Calculated properties

Crystal & Symmetry & Case & Method & Remark & Result & experiment \\
\hline
Co(CH$_2$CHCH$_2$)(CO)$_2$* → Co(CH$_2$CHCH$_2$)(CO)* + CO* on Co/Si-terminated CoSi(100) & - & - & harmonic transition-state theory on optB88-vdW//rev-vdW-DF2 & the same calculation in rev-vdW-DF2 missed its lab check on barriers; the barrier may be too low, as DFT didn't follow the whole path & log10(k$_f$/s⁻¹) at 200 °C 10.5; log10(k$_f$/s⁻¹) at 300 °C 10.9; log10(k$_f$/s⁻¹) at 400 °C 11.2; log10 of the reverse reaction rate per site in s⁻¹ at unit coverages and 300 °C 6.0 & - \\
polar orthorhombic hafnium dioxide & #29 & Si substituting for Hf paired with the H interstitial (Si$_\text{Hf}$–H$_\text{i}$), charge +1, C1 symmetry, local vibrational mode: the highest of 2, mainly a stretch of O-H & r²SCAN & rough, as the stretch pulls hard on its neighbours & H→D isotope shift of the defect's harmonic vibrational frequency -940.5 1/cm; harmonic isotopic frequency ratio ω_H/ω$_D$ (D substituted for the H atom of the defect) 1.375; change in harmonic vibrational frequency on ¹⁸O labelling of one ¹⁶O lying 0.98 Å from the H of the defect -10.6 1/cm & - \\
gas-phase silylation Ir(acac)(CO)2 + SiH4 → Ir(SiH3)(CO)2 + Hacac & - & Hacac: acetylacetone (enol), acac: acetylacetonate & ωB97M-V//ωB97X-D3(BJ) & - & Eckart tunneling correction factor for the highest transition state at 100 °C 1; Eckart tunneling correction factor for the highest transition state at 200 °C 1; Eckart tunneling correction factor for the highest transition state at 300 °C 1; Eckart tunneling correction factor for the highest transition state at 400 °C 1 & - \\
I transfer from adsorbed SiI$_2$ to the Ni/Si-terminated NiSi(010) surface (unit cell with b < a < c) to give SiI* and I* & - & - & RPBE//rev-vdW-DF2 & not checked against measurements & ΔE$_r$ (each adsorbed species calculated separately) -0.42 eV & - \\
Si (silicon) & - & Au substitutional paired with the H interstitial (Au$_\text{Si}$–H$_\text{i}$), total magnetic moment 2 μB for q = 0 and 1 μB for q = -1 & HISS & the spin is unsure; other motions may carry the capture; one vibration describes it poorly; such barriers missed their lab check, and real ones can be far lower & nonradiative hole capture barrier in the Marcus approximation, charge state -1 before capture 0.43 eV & - \\
InGaZnO$_4$ (amorphous, bare surface) & - & surface O atom (bonded to Ga and In, and to O of the adsorbate; 2.3 Å below the adsorbate-free surface's top heavy atom) beside adsorbed atomic O, coverage 0.86 × 10¹⁴ cm⁻² & r2SCAN ΔSCF on r2SCAN+rVV10 geometries & its lab check passed, but had no case like this; one small patch, and a learned potential made the glass; a bond of the surface opens; less sure, as electrons probably drifted into a level that the hole pulls down & O 1s core-level binding energy (CLBE, from the surface's pre-adsorption vacuum level, aligned to one measured peak) 538.02 eV; O 1s chemical shift referenced to the substrate's own O 1s line 1.99 eV; screening component of the substrate-referenced oxygen 1s binding-energy shift 0.15 eV & - \\
amorphous In-Ga-Zn oxide (In:Ga:Zn = 1:3:2) & - & O atom (bonded to 1 In, 2 Ga and 1 Zn; to 1 In, 1 Ga and 1 Zn without the defect; 2.45 Å from the defect) at interstitial H (charge -1; as H on metal; nearest metals Zn at 1.8 Å, In at 1.9 Å, Ga at 2.7 Å, In at 3.2 Å and Ga at 3.2 Å) & r²SCAN & not checked against measurements; a learned potential made the glass; usually not the lowest form at this charge; without the cell's charged background, about 0.2 eV higher per unit of positive charge; with the core hole its sign may differ & initial-state contribution to the O 1s binding energy shift from the average over O atoms in the defect-free film -0.41 eV; initial-state oxygen 1s core-electron binding energy minus that of the same atom without the defect 0.08 eV & - \\
ZrAl & Cmcm & interstitial O & r2SCAN + defect scattering theory & not checked against measurements & average residual resistivity per at.% over crystal directions, dilute limit 18.6 μΩ cm per at.%; Δρ$_0$,a/c in the dilute limit 9.00 μΩ cm per at.%; specific residual resistivity along the b axis (dilute limit) 26.0 μΩ cm per at.%; c-axis residual resistivity per atomic percent in the dilute limit 20.9 μΩ cm per at.% & - \\
pair of neutral W and Pt atoms in vacuum & - & zero of energy at infinitely separated atoms, lowest electronic state obtained & scalar-relativistic r2SCAN & not checked against measurements; lacks spin-orbit coupling, which matters here & E$_{int}$ at R = 1.1 Å 180.3 eV; E$_{int}$ at R = 1.2 Å 109.7 eV; E$_{int}$ at R = 1.3 Å 66.33 eV; E$_{int}$ at R = 1.4 Å 39.44 eV; E$_{int}$ at R = 1.5 Å 22.44 eV; E$_{int}$ at R = 1.6 Å 11.76 eV & - \\
amorphous HfO2 on amorphous Al2O3 & - & O atom (bonded to 3 Hf at 2.04 to 2.21 Å; 5.0 Å from the defect's centre; 4.3 Å into the amorphous HfO2 from the interface) at an O vacancy (charge +1; spin moment 1 μB; 1.7 Å into the amorphous HfO2 from the interface) in a stack & PBEsol ΔSCF on HSE06 geometries & atoms' shifts narrowly missed their lab check; one small model of the interface; the mean of any spin-split line; includes a wider rearrangement of the stack; the carrier is trapped on other atoms nearby & O 1s CLS vs. mean BE inside defect-free a-HfO$_2$ 0.49 eV & - \\
monoclinic zirconium oxide & - & H interstitial paired with the H interstitial (H$_\text{i}$–H$_\text{i}$), charge -1, spin 1/2, about C1 symmetry, nucleus: Zr with 7 O at 2.06 to 2.28 Å, 3.32 Å from the atom with the most spin & PBEsol on HSE06 geometries & hardly checked against measurements for such a metal; this charge is never the stable one; much of the isotropic part may be the PAW potential's error; the isotropic part is numerically unsure by about 3 MHz; the orbital term is left out, and may be large; the isotropic part lacks core polarization & isotropic component of the ⁹¹Zr hyperfine tensor 6.82 MHz & - \\
aqueous conversion of [Sb(H3SiO4)(OH)2(H2O)] (seesaw, singlet, ligand bound by 1 O, protonated at O ×3) to [Sb(H3SiO4)(OH)2] (trigonal pyramidal, singlet, ligand bound by 1 O, protonated at O ×3) & - & balanced by liquid water; ligand, in any protonation state: silicate & ωB97M-V/SMD//B3LYP-D4 with 12 explicit outer waters and a learned potential's vibrations & not checked against measurements; unsure by about 10 kJ/mol & standard ΔG at 25 °C 4.0 kJ mol⁻¹ & - \\
gas-phase reaction Bi(NMe2)2 → Bi(NMe2) + NMe2 & - & - & CCSD(T)//PBE0-D3(BJ) & not checked against measurements; a ground state's spin is unsure & bond dissociation energy at 298 K (as an enthalpy) 139.2 kJ mol⁻¹ & - \\
[GeCl$_4$(OH)$_2$]2- (solvent: water) & - & octahedral coordination, spin singlet & ωB97M-V/SMD//B3LYP-D4 with 12 explicit outer waters & a species often fell apart among outer waters & Σq_IAO(outer H2O) -0.41 e & - \\
reactant complex of the gas-phase ligand exchange Rh(C2H4)2(acac) + AlH3 → RhH(C2H4)2 + AlH2(acac) & - & singlet; acac: acetylacetonate & PBE0-D3(BJ)//ωB97X-D3(BJ) & not checked against measurements & H$_{rel}$ (298 K, separated reactants as zero) -79.7 kJ mol⁻¹ & - \\
ZrCl$_3$⁻ formation through loss of neutral SiH$_3$ in DEA to gaseous Zr(SiH$_3$)Cl$_3$ & - & - & ωB97M-V//ωB97X-D3(BJ) & not checked against measurements; a ground state's spin is unsure & thermochemical threshold E$_{th}$(0 K) 0.92 eV & - \\
half-Heusler SnCuMg & - & cell and coordinates from the r²SCAN meta-GGA & HSE06 & - & ⟨v$_F$⟩ 12.3 ×10⁵ m/s & - \\
RuO(OH)* on Ru(10-11) & - & - & optB88-vdW//rev-vdW-DF2 & the same calculation in rev-vdW-DF2 missed its lab check & formation energy (reference species: Ru(s), H$_2$O(g), H$_2$(g)) -0.70 eV & - \\
MoSi2 & I4/mmm & (112) surface, outer planes as cut: Mo/Si/Si/Mo at depths of 0.0/0.6/1.3/2.0 Å, axes: 3.2 × 3.2 × 7.9 Å & r2SCAN+rVV10//rev-vdW-DF2 & not checked against measurements & electron work function 3.56 eV & MoSi2 (I4/mmm): work function = 4.73 eV \\
TiSi2 & Fddd & C54 structure, axes b < a < c, in uniaxial strain normal to (100), lateral lattice held & RPBE & not checked against measurements & ideal strength under uniaxial strain (first maximum of the true stress) 19.6 GPa; engineering strain corresponding to the ideal tensile strength 12 % & - \\
gas-phase reaction Ta(NtBu)(NEtMe)3 + H2O → Ta(NtBu)(NEtMe)2(OH) + HNEtMe & - & - & r2SCAN-D4//PBE0-D3(BJ) & not checked against measurements & ΔrH(298 K) -52.6 kJ mol⁻¹ & - \\
one nickel atom on free-standing monolayer 1H-WSe$_2$ with a vacancy of one tungsten and all its six selenium neighbours & - & in its adsorbed configuration & r2SCAN+rVV10 & - & Bader charge on the Ni atom -0.07 e; Hirshfeld-partitioned spin magnetization on Ni 1.16 μB; total magnetic moment 2 μB; shortest Ni-W distance 2.45 Å & - \\
the gas-phase ion-pair formation e⁻ + PBr2 → PBr⁺ + Br⁻ + e⁻ & - & - & ωB97M-V//ωB97X-D3(BJ) & not checked against measurements & thermochemical threshold E$_{th}$(0 K) 8.29 eV & - \\
the gas-phase dissociation 4-ClC6H4NH2 → C6H4Cl (SMILES Clc1cc[c]cc1) + NH2 & - & parent molecule: 4-chloroaniline & r2SCAN-D4//ωB97X-D3(BJ) & not checked against measurements & D_0 4.20 eV & - \\